First-principles data

compound	symmetry	functional	result
hexagonal CdTaS2	P63/mmc	r²SCAN+rVV10	width of the transparency window above the lowest plasmon 0.08 eV; hyperbolic bandwidth 0.23 eV; chroma √(a*² + b*²) 11; lightness index L* 59; CIELAB red–green component -4; b* -10
tetragonal ScRh4PtP	P4/mmm	r2SCAN meta-GGA	computed band gap 0.00 eV